Calculated properties

| Formula | Space group | System | Functional | Remark | Activation energy of diffusion at a fixed vacancy concentration [eV] |
|---|---|---|---|---|---|
| Mo₂C | Pbcn, orthorhombic | sodium diffusing by the vacancy mechanism, on the Mo site, paired with a V_Mo, axes a < c < b | PBEsol on r²SCAN geometries | the same calculation in r2SCAN missed its lab check | 2.76 |
| CoSi₂ | Fm3̄m, cubic | osmium diffusing by the vacancy mechanism, occupying the Co lattice site, associated with a missing Co atom | PBEsol on r²SCAN geometries | the same calculation in r2SCAN missed its lab check; an upper bound | 2.07 |
| ZrB₂ | P6/mmm, hexagonal | titanium diffusing by the vacancy mechanism, occupying the Zr lattice site, associated with a missing Zr atom | RPBE on r²SCAN geometries | the same calculation in r2SCAN missed its lab check; may not be converged with the cell's size | 5.61 |
| W2C | P-31m | Zr migration by the vacancy mechanism, on W's site, paired with a vacancy of W | PBEsol on r²SCAN geometries | the same calculation in r2SCAN missed its lab check | 3.14 |
| TiC | Fm3̄m, cubic | iridium diffusing by the vacancy mechanism, occupying the Ti lattice site, associated with a missing Ti atom | optB86b-vdW on r²SCAN geometries | the same calculation in r2SCAN missed its lab check | 5.70 |
| HfC | Fm3̄m, cubic | lanthanum diffusing by the vacancy mechanism, occupying the Hf lattice site, associated with a missing Hf atom | PBEsol on r²SCAN geometries | the same calculation in r2SCAN missed its lab check; an upper bound; a lower path may be missing | 2.14 |
| AlSc | Pm3̄m, cubic | iron diffusing by the vacancy mechanism, occupying the Al lattice site, associated with a missing Al atom | optB86b-vdW on r²SCAN geometries | the same calculation in r2SCAN missed its lab check; the whole cell distorts, so it may depend on the cell's size; an upper bound | 2.50 |
| NbAl3 | I4/mmm | Ir migration by the vacancy mechanism, on Al's site, paired with a vacancy of Al | RPBE on r²SCAN geometries | the same calculation in r2SCAN missed its lab check | 1.94 |